According to DFT (r2SCAN), the (110) surface of Mg2NF (space group I41/amd) (4.4 Å film) has a surface formation energy of 2.5 J/m2.

According to DFT (r2SCAN), tetragonal VNi2Zn(110) surface (space group P4/mmm) (9.0 Å film) has a surface formation energy of 2.4 J/m2.

According to HISS, the (10-11) surface of W7Cr6 (space group R-3m) (4.1 Å film) (remark: doubtful: it includes the strain energy of another functional's geometry) has a surface formation energy of 2.1 J/m2.

According to DFT (r2SCAN), the (101) surface of Sc2Cu2Sn (space group P4/mbm) (6.2 Å film) has a surface formation energy of 1.5 J/m2.

According to r²SCAN+SOC, tetragonal Cd4ZnSeTe4(100) surface (space group I-4m2) (4.5 Å film) (remark: doubtful: it includes the strain energy of another functional's geometry) has a surface formation energy of 0.2 J/m2.

According to DFT (r2SCAN), monoclinic Cd5STe4(010) surface (space group Cm) (9.0 Å film) has a surface formation energy of 0.3 J/m2.

At the hybrid DFT (HSE06) level, monoclinic LiAuS2(100) surface (space group C2/m) (16.8 Å film) shows a surface formation energy of 0.2 J/m2.

At the PET-OMat-S (machine-learned potential) level, tetragonal Hf5PtZn4(101) surface (space group P4/mmm) (9.7 Å film) shows a surface formation energy of 1.6 J/m2.

At the r²SCAN+rVV10 level, monoclinic Sn3Se4(001) surface (space group C2/m) (18.6 Å film) shows a surface formation energy of 0.6 J/m2.

According to DFT (LDA), the (001) surface of ScTi3 (space group Pmmn) (5.2 Å film) (remark: doubtful: it includes the strain energy of another functional's geometry) has a surface formation energy of 1.8 J/m2.

At the DFT (r2SCAN) level, orthorhombic RuB(010) surface (space group Immm) (12.3 Å film) shows a surface formation energy of 3.2 J/m2.

According to DFT (r2SCAN), the (010) surface of ScZr4In (space group Cmmm) (21.2 Å film) has a surface formation energy of 2.0 J/m2.

According to rev-vdW-DF2, the (100) surface of Hf4TiC5 (space group I4/m) (7.2 Å film) (remark: doubtful: it includes the strain energy of another functional's geometry) has a surface formation energy of 2.8 J/m2.

According to MEAM (force field), rhombohedral Pt3Ni4(11-20) surface (space group R3m) (4.0 Å film) has a surface formation energy of 1.9 J/m2.

At the r²SCAN+rVV10 level, tetragonal Fe2Ge(001) surface (space group I4/mmm) (11.6 Å film) (remark: doubtful: it includes the strain energy of another functional's geometry) shows a surface formation energy of 2.9 J/m2.

According to DFT (r2SCAN), tetragonal BaScAu(100) surface (space group P4/nmm) (12.0 Å film) has a surface formation energy of 0.7 J/m2.